Calculated properties

HfSnS4 (P-3m1) was studied in PBE+D3(BJ) (remark: without LO-TO splitting), where its highest Γ-point phonon frequency equals 354 cm-1. Within WC, ScGa2N3 (P3m1) (remark: doubtful: it includes the strain energy of another functional's geometry) is found to have a formation enthalpy of -1.14 eV per atom. Ti2CoCu (P4/mmm) was studied in PBEsol (remark: doubtful), where its maximum local spin moment equals 0.415 μB. ScAu2 (P6/mmm) (external pressure of 3 GPa) was studied in revTPSS, where its average DOS within approximately ±0.2 eV of the Fermi level equals 0.764 states/eV per atom and its average Fermi velocity equals 4.404 10⁵ m/s. LaZn3Si2 (P6/mmm) was studied in PET-MAD-S 1.6 (machine-learned potential), where its C44 equals 21.26 GPa, its VRH Poisson's ratio equals 0.354, its longitudinal sound velocity v_l (polycrystalline) equals 4.539 km/s, its transverse elastic wave velocity in the polycrystal equals 2.158 km/s and its Debye temperature Θ_D from the average sound velocity equals 275.2 K. Within PET-MAD-S 1.6 (machine-learned potential), La4AgHgCu2Sb8 (I-42m) (ε_[001] = -2%, uniaxial) is found to have a volume of 25.9 Å3/atom. Zn3S2Te (P3m1) (-1% biaxial strain in the (0001) plane) was studied in LDA, where its out-of-plane strain normal to (0001) equals 0.636 %. GeSi5N8 (Pm) (-2.4% biaxial strain in the (100) plane) was studied in PET-MAD-S 1.6 (machine-learned potential), where its volume equals 10.4 Å3/atom.